First-principles data

CGe3Si6 (space group Imm2) / PBEsol / softest optical mode frequency at q = 0 (negative if unstable) 76.70 cm-1
HfPt5 (space group Cmmm) / r2SCAN / softest optical mode frequency at q = 0 (negative if unstable) 90.94 cm-1
half-Heusler ZrPtPb / PET-OMat-S (machine-learned potential) / softest optical mode frequency at q = 0 (negative if unstable) 136.6 cm-1 / orientation-averaged phonon thermal conductivity at 300 K 10.44 W/(m K) / κl,avg (300 K, no isotope scattering) 10.54 W/(m K)
Ir5Pt (space group Cmmm), (001) biaxial strain, ε = +1% / HSE06 / softest optical mode frequency at q = 0 (negative if unstable) 103.2 cm-1
Zr5MoN6 (space group P-3m1) / PBEsol / softest optical mode frequency at q = 0 (negative if unstable) 97.04 cm-1
GeSb2Se2Te2 (space group R-3m), (10-10) biaxial strain, ε = -1% / PBEsol / softest optical mode frequency at q = 0 (negative if unstable) 25.68 cm-1
Ti3Zn2Si (space group P4/mmm) / PBEsol / softest optical mode frequency at q = 0 (negative if unstable) 108.1 cm-1 / ρab (phonon-limited, 300 K) 22.28 μΩ cm / ρc (phonon-limited, 300 K) 100.6 μΩ cm / λ 0.497 / electron mean free path (EMFP) at 300 K 3.856 nm
Ba2Au4ZnGaIn2 (space group C222) / PBEsol / softest optical mode frequency at q = 0 (negative if unstable) 21.59 cm-1